| Crystal | Symmetry | Case | Functional | Remark | Result |
|---|---|---|---|---|---|
| gas-phase conversion of RhCl(PF3)2 to Rh(OOH)(PF3)2 via protonolysis by H2O2 with release of HCl | - | - | collision-limit rate theory on CCSD(T)//ωB97X-D3(BJ) | the same calculation in ωB97M-V missed its lab check on rates; no saddle was found, and the real rate may be far lower | log10 of an upper bound on the rate constant in cm³ molecule⁻¹ s⁻¹ (100 °C, high-pressure limit) -13.3; log10 of an upper bound on the rate constant in cm³ molecule⁻¹ s⁻¹ (200 °C, high-pressure limit) -12.7; log10 of an upper bound on the rate constant in cm³ molecule⁻¹ s⁻¹ (300 °C, high-pressure limit) -12.3; log10 of an upper bound on the rate constant in cm³ molecule⁻¹ s⁻¹ (400 °C, high-pressure limit) -12.0 |
| Ru(0001), with a quarter layer of O in hcp hollows (2×2) | - | C atom (bonded to 3 H and Si; one of 3 alike) of intact adsorbed SiMe3(OH), coverage 0.99 per nm² | r2SCAN+rVV10 | - | bond length C-H 1.09 Å; bond length C-Si 1.85 Å; height above the adsorbate-free surface's top heavy atom 2.4 Å |
| oxidation of the Ge–Ge bond in the Ge model cluster GeH(OH)2-GeH3 by aqueous H2SO5 | - | 3 additional explicit water molecules, 1 M preassociated etchant, stepwise oxidation | r2SCAN-D4/SMD//B3LYP-D4 | this method missed its lab check | Gibbs energy of the product complex relative to the separated reactants (25 °C) -369.6 kJ/mol |
| monoclinic zirconium(IV) oxide | - | Sr atom occupying a Zr lattice site neighboring a Nb atom occupying a Zr lattice site, charge 0, spin 1/2, about C1 symmetry, nucleus: Nb with 7 O at 1.83 to 2.30 Å, part of the defect, 3.92 Å from the atom with the most spin | PBEsol on HSE06 geometries | this charge is never the stable one | net spin on the atom (in its Voronoi cell) 0.000 electrons |
| gas-phase dissociative ionization e⁻ + Ti(NMe2)2 → Ti(NMe2)⁺ + NMe2 + 2 e⁻ | - | - | CCSD(T)//ωB97X-D3(BJ) | not checked against measurements | thermochemical threshold energy at 0 K 9.72 eV |
| Si(110), with one H on each top Si atom | - | C atom (in C5H3F6O2; bonded to 3 F and C; one of 2 alike) of reacted hexafluoroacetylacetone (enol) (turned into C5H3F6O2 (with H from the slab, on Si)), coverage 0.80 per nm² | r2SCAN on r2SCAN+rVV10 geometries | other products may be lower | Bader charge of C (ground state) 1.84 e; Bader charge of C (with the core hole, counting its charge) 0.89 e; adsorbate's gain of Bader electrons with the core hole (which overstates the charge transfer) 0.12 |
| hydroxylated α-Al2O3(0001) with 15.3 bridging OH per nm² | - | reaction O-H* + InMe2(dmp) → O-InMe(dmp)* + CH4 (first ligand exchange; dmp = 3-dimethylaminopropyl), 1.37 nm² surface cell | transition-state theory on r2SCAN+rVV10 | this method missed its lab check on barriers | log10 of the rate constant of crossing the barrier in s⁻¹ (from the adsorbed state, 100 °C) 0.7; log10 of the rate constant of crossing the barrier in s⁻¹ (from the adsorbed state, 200 °C) 3.2; log10 of the rate constant of crossing the barrier in s⁻¹ (from the adsorbed state, 300 °C) 4.8; log10 of the rate constant of crossing the barrier in s⁻¹ (from the adsorbed state, 400 °C) 5.9 |
| germanium (Ge) | - | substitutional Si atom neighboring a substitutional Si atom, at the measured lattice, charge 0, D3d symmetry, local vibrational mode: the 3rd highest of 3, shared by the defect's Si and Si, 2-fold degenerate | DFT-PBEsol | - | harmonic wavenumber (64-site cell, one k-point) 348 cm-1 |
| amorphous Si3N4 with 4.3 F and 4.3 NH per nm² | - | C atom (in CO; bonded to O, and to N and Si of the surface) of reacted CO (inserted into a surface Si-N bond), coverage 0.86 per nm² | r2SCAN ΔSCF on r2SCAN+rVV10 geometries | its lab check passed, but had no case like this; one small patch, and a learned potential made the glass; the surface is metastable, as it has a lower form; other products may be lower; less sure, as electrons probably drifted into a level that the hole pulls down | core-level C 1s binding energy (from the vacuum level of the adsorbate-free surface, calibrated to one measured line) 291.82 eV |
| amorphous-phase As2Se3 | - | reaction As-As + HCl → As-Cl + H-As of one molecule with one As-As bond, at one 2.55 Å bond picked for a low transition state, with the attacked As bonded to 2 Se and 1 As, and the leaving As to 1 Se and 2 As at angles of 85° and 101° to the bond, in the product | r2SCAN+rVV10 | a learned potential made the glass | distance from the attacked As to the leaving As 4.05 Å; distance from the attacked As to the molecule's Cl 2.23 Å; distance from the molecule's Cl to the transferred H 4.71 Å; distance from the leaving As to the transferred H 1.53 Å |
| aluminium nitride (AlN) | - | S atom occupying a N lattice site neighboring a B atom occupying an Al lattice site, q = +1, point group Cs | PBEsol at r2SCAN's lattice | - | mean distance from B to 3 N neighbours (for the defect's B) 1.599 Å |
| amorphous Al2O3 on the (001) surface of bixbyite In2O3 | - | added Cl atom (bonded to 4 In at 2.43 to 2.79 Å; 2.5 Å into the bixbyite In2O3 from the interface) at an O vacancy with added Cl (charge +1; 2.5 Å into the bixbyite In2O3 from the interface) in a stack | r2SCAN ΔSCF on HSE06 geometries | atoms' shifts narrowly missed their lab check; one small model of the interface; includes a wider rearrangement of the stack | core-level Cl 2p3/2 binding energy (from the valence band maximum of bixbyite In2O3, calibrated to one measured line) 197.71 eV |
| amorphous phase of In-Ga-Zn-O with 2:1:1 cation stoichiometry | - | In atom (neighbours O at 2.04, 2.10, 2.13, 2.16 and 2.23 Å; nearest metal In at 3.04 Å; 4.28 Å from the defect) at an O vacancy (charge +1; the missing O was bonded to 2 In, 1 Ga and 1 Zn; nearest metals Ga at 2.2 Å, Zn at 2.2 Å, In at 2.4 Å, In at 2.7 Å and In at 3.2 Å) | LAK on r2SCAN geometries | not checked against measurements; a learned potential made the glass; the isotropic part lacks core polarization; this form is never the stable one in HSE06 | isotropic ¹¹⁵In hyperfine coupling 38.6 MHz; principal ¹¹⁵In hyperfine value (smallest in size) 37.8 MHz; principal ¹¹⁵In hyperfine value (middle in size) 38.0 MHz; principal ¹¹⁵In hyperfine value (largest in size) 40.0 MHz |
| short-circuited RuAl(110)/Hf0.5Zr0.5O2(001)/RuAl(110) capacitor with a ferroelectric Pca2_1 film | - | 8 cation planes, ordered alloy, CsCl-type RuAl matched to film, abrupt, single domain, P from cubic fluorite, O added at 1/2 per outermost cation at the top interface, polarized toward the top interface | r2SCAN+rVV10 | not checked against measurements | out-of-plane electric field in the film (negative if it opposes the polarization) 0.2 MV/cm |
| amorphous Al2O3 on amorphous InGaZn4O7 | - | Zn atom (bonded to 3 O at 1.95 to 2.15 Å and 1 C at 2.13 Å; bonded to the added C; 2.0 Å into the amorphous InGaZn4O7 from the interface) at C on O's site with added H (charge 0; spin moment 1 μB; 1.4 Å into the amorphous InGaZn4O7 from the interface) in a stack | PBEsol ΔSCF on HSE06 geometries | atoms' shifts narrowly missed their lab check; one small model of the interface; includes a wider rearrangement of the stack; atoms move off their sites | initial-state part of the Zn 2p shift (relative to the mean line inside the amorphous InGaZn4O7 without the defect) 0.52 eV; final-state (screening) part of the Zn 2p shift (relative to the mean line inside the amorphous InGaZn4O7 without the defect) -0.37 eV |
| Si0.5Ge0.5(100)-(2×1), with one H on each dimer atom | - | band of the Ge-H stretch of GeH bonded to Ge and two Si (one mode per cell) at the reacting site before the step Si-H* + Hf(NEtMe)4 → Si-Hf(NEtMe)3* + HNEtMe, 1.2 nm² cell | DFT-PBEsol | one random arrangement of the alloy | harmonic wavenumber 2007 cm-1 |
| clean (001)-oriented monoclinic HfO2 surface | - | N atom (in C10H30N5Ta; bonded to 2 C and Ta, and to Hf of the surface; N-C 1.47 Å, N-Ta 2.32 Å, N-surface Hf 2.16 Å) of reacted Ta(NMe2)5 (split into C8H24N4Ta (on Hf and O) and C2H6N (on Hf)), surface coverage 0.95 nm⁻² | HSE06 ΔSCF on r2SCAN+rVV10 geometries | not checked against measurements; the surface is metastable, as it has a lower form; includes a rearrangement of the slab; other products may be lower | core-level N 1s binding-energy shift (relative to N bonded to 2 C and Ta in gaseous Ta(NMe2)5, a mean over 5 such atoms) 0.71 eV |
| [WO3(C6H5O)(OH)]²⁻ in aqueous solution | - | distorted trigonal bipyramidal, singlet, ligand bound by 1 phenolic O; ligand, in any protonation state: phenolate | ωB97M-V/SMD//B3LYP-D4 with no outer waters | - | HOMO energy -7.831 eV; LUMO energy (may be a diffuse state) 1.056 eV; continuum solvation energy -826.8 kJ/mol; dipole moment (about the center of mass) 9.15 D |
| N2H4* + Cl* → NH2NH* + HCl* step on the (100) surface of Rh | - | - | optB88-vdW//rev-vdW-DF2 | the same calculation in rev-vdW-DF2 missed its lab check; only an estimate, as no saddle converged; a reactant or product has no intact minimum | activation barrier from the separately adsorbed reactants 1.61 eV |
| reaction SiH4* + F* → SiH3* + HF* on Si-terminated PtSi(011) (axes b < a < c) precovered with 5.1 F per nm² | - | 1.58 nm² surface supercell | harmonic transition-state theory on RPBE//rev-vdW-DF2 | it may split as it lands; the surface itself rearranges; the barrier may be too high, as the path starts above the reactants' lowest state | log10 of the forward rate constant in s⁻¹ (200 °C, per site at unit coverages) -10.5; log10 of the forward rate constant in s⁻¹ (300 °C, per site at unit coverages) -6.6; log10 of the forward rate constant in s⁻¹ (400 °C, per site at unit coverages) -3.8 |
| amorphous InGaZnO4 | - | O atom (bonded to 1 In, 1 Ga and 1 Zn; 2.87 Å from the defect) at an O vacancy holding one H (charge -1; as H on metal; the missing O was bonded to 1 In, 1 Ga and 1 Zn; nearest metals Ga at 1.7 Å, Zn at 1.7 Å, In at 2.4 Å, Ga at 2.6 Å and In at 2.9 Å) | DFT-r2SCAN | not checked against measurements; a learned potential made the glass; it may ionize in a larger cell; metals trap two of the electrons, and in HSE06 such forms are almost never as stable as charge +1; without the cell's charged background, about 0.2 eV higher per unit of positive charge; with the core hole its sign may differ | initial-state O 1s binding-energy shift (relative to its element's mean in the defect-free film) -0.08 eV; initial-state O 1s binding-energy shift (relative to the same atom without the defect) 0.06 eV |
| amorphous Al3O3N | - | reaction Al-O + HBr → Al-Br + H-O of one molecule with one Al-O bond, at one 1.76 Å bond picked as typical, with the attacked Al bonded to 2 O and 2 N, and the leaving O to 3 Al at angles of 93° and 137° to the bond, in the product | r2SCAN+rVV10 | a learned potential made the glass; other bonds change too; the attacked bond doesn't fully break | Bader charge of the attacked Al 2.44 e; Bader charge of the leaving O -1.54 e; Bader charge of the molecule's Br -0.83 e; Bader charge of the transferred H 0.64 e |
| bare cubic TaN(100), distorted | - | Si atom (bonded to 3 H and N, and to N of the surface) of intact adsorbed SiH3(NiPr2), coverage 0.65 per nm² | r2SCAN on r2SCAN+rVV10 geometries | the thin slab distorts; the surface is metastable, as it has a lower form; at best metastable, as a reacted form is lower | Bader charge of Si (ground state) 2.83 e; Bader charge of Si (with the core hole, counting its charge) 2.09 e; adsorbate's gain of Bader electrons with the core hole (which overstates the charge transfer) 0.76 |
| elementary step CH4* → CH3* + H* on the Si-terminated (10-12) surface of NbSi2 at a preadsorbed Si coverage of 15.6 nm⁻² | - | 1.53 nm² surface supercell | harmonic transition-state theory on RPBE//rev-vdW-DF2 | the layer has a lower arrangement that the search missed; the layer is metastable; may be too fast, as any rise to the separated fragments isn't counted | log10 of the reaction probability per collision from the gas (300 °C) -19.6 |
| an O vacancy with added H near the interface of amorphous Al2O3 on SnO(001) | - | 1.1 Å into the amorphous Al2O3 from interface 1 | r2SCAN+rVV10 | one site in one model; a nearby site is lower; a lower state of another sort isn't counted; not checked against measurements | passivation reaction energy (negative if exothermic) exchanging atoms with H2 molecules (Fermi level at mid-gap of SnO) -0.99 eV |
| loss of one H atom from adsorbed CH3CH2I to the Mo(110) surface, leaving CH3CHI* and H*, at a chlorine precoverage of 8.9 atoms per nm² | - | 1.12 nm² surface supercell | RPBE//rev-vdW-DF2 | the layer rearranges into a higher form than its reference, and a lower one may exist; the reactant is unbound in this method, so this means little | activation barrier from the adsorbed reactant 3.01 eV |
| nitrogen diffusion in bulk body-centered cubic tantalum | - | - | RPBE | the same calculation in r2SCAN missed its lab check | energy of the substitutional N above the most stable state of N there 2.51 eV; energy of the interstitial N above the most stable state of N there 0.00 eV |
| ordered Hf0.5Zr0.5O2 | No. 7 | Si atom occupying a Hf lattice site neighboring an Al atom occupying a Hf lattice site, polar orthorhombic phase, Hf and Zr in alternate (001) planes, charge 0, spin 1/2, about C1 symmetry, nucleus: O with 1 Al at 1.83 Å and 1 Zr at 2.15 Å, with the most spin | r2SCAN on HSE06 geometries | a lower, rearranged state exists | quadrupole coupling eQVzz/h of ¹⁷O -10.6 MHz; net spin on the atom (in its Voronoi cell) 0.656 electrons |
| Ru2Al3 | No. 139 | vacancy-mediated migration of La, occupying the Al lattice site, associated with a missing Al atom | DFT-r2SCAN | this method missed its lab check | activation energy of diffusion at a fixed vacancy concentration 1.00 eV |
| CuAl2 | I4/mcm | randomly placed Ru atoms on Cu sites, 2.9 per 100 lattice sites, or 9% of the Cu sites | DFT-PBEsol | - | typical distance from Ru to the nearest Ru 4.72 Å; typical distance from Ru to the nearest Cu 2.51 Å; typical distance from Ru to the nearest Al 2.52 Å; typical distance from Cu to the nearest Cu 2.40 Å; typical distance from Cu to the nearest Al 2.54 Å; typical distance from Al to the nearest Al 2.71 Å |
| a-SiO2 with 2.1 OSiMe3/nm² and 2.1 OH/nm² | - | C atom (in C5H8O2; bonded to O and 2 C, and to C of the surface) of reacted acetylacetone (enol) (turned into C6H11O2 (with CH3 from the slab, on Si)), surface coverage 0.69 nm⁻² | r2SCAN on r2SCAN+rVV10 geometries | one small patch, and a learned potential made the glass; the surface is metastable, as it has a lower form; other products may be lower | Bader charge of C (ground state) 0.48 e; Bader charge of C (with the core hole, counting its charge) -0.59 e; adsorbate's gain of Bader electrons with the core hole (which overstates the charge transfer) 0.60 |
| CHNH(ads) → CNH(ads) + H(ads) on Al-terminated NiAl(100) | - | - | harmonic transition-state theory on rev-vdW-DF2 | this method missed its lab check on barriers | log10 of the forward rate constant in s⁻¹ (200 °C) -3.7; log10 of the forward rate constant in s⁻¹ (300 °C) -0.7; log10 of the forward rate constant in s⁻¹ (400 °C) 1.4; log10 of the backward rate constant in s⁻¹ (300 °C, per site at unit coverages) 2.5 |